Formula & Symmetry & Case & Functional & Remark & Result \\
\hline
orthorhombic P4S3Br2 & Pmn21, no. 31 & - & r²SCAN+D4 & - & theoretical band gap 2.68 eV \\
monoclinic LuCsSiS4 & C2/m, no. 12 & - & HSEsol & - & theoretical least direct gap 3.56 eV; density 3.98 g/cm³; energy above competing phases 47 meV/atom \\
tetragonal Cr3N2 (chromium nitride) & I4/mmm, no. 139 & - & DFT (PBE) & - & largest atomic moment 1.52 μB; magnetisation 0.00 T; size of the spin polarisation at Fermi level 0.0 % \\
tetragonal Na3W2Mo2O13 (sodium tungsten molybdenum oxide) & I4/mmm, no. 139 & - & DFT (r2SCAN) & - & formation energy -2.21 eV per atom \\
monoclinic BaN3Cl & P21/m, no. 11 & - & G0W0 with the Bethe-Salpeter equation (from r²SCAN) & estimated for the indirect exciton, with the direct one at 4.72 eV & theoretical optical gap by G0W0 and the Bethe-Salpeter equation 4.56 eV \\
rhombohedral La-Pd-Au compound La2Pd7Au3 & R3m, no. 160 & - & r²SCAN+rVV10 & - & volume 18.3 Å³ per atom \\
NaReO4 & I41/a & start: r²SCAN & G0W0@r²SCAN & - & least direct gap by G0W0 from r2SCAN 6.44 eV; excess of the least direct gap over the band gap by G0W0 from r2SCAN 0.00 eV \\
cubic Cs2MnCl6 (cesium manganese chloride) & Fm-3m, no. 225 & - & r²SCAN+rVV10 & - & splitting of the conduction edge between the spins 0.00 eV \\
Ni4BeBH2 & I422 & - & DFT (r2SCAN) & - & formation energy -0.16 eV per atom \\
rhombohedral Be2TiO4 (beryllium titanium oxide) & R-3, no. 148 & - & DFT (r2SCAN) & - & net magnetic moment 0.00 μB per atom \\
tetragonal Fe2SiO6 & P42/mnm, no. 136 & - & r²SCAN+U & - & formation energy -1.80 eV per atom \\
trigonal Hf-Ni-Al compound HfNi3Al2 & P-3m1, no. 164 & - & DFT (r2SCAN) & - & density 8.61 g/cm³; energy above competing phases 38 meV/atom; cohesive energy 5.20 eV/atom; states at Fermi level 0.26 per eV per atom \\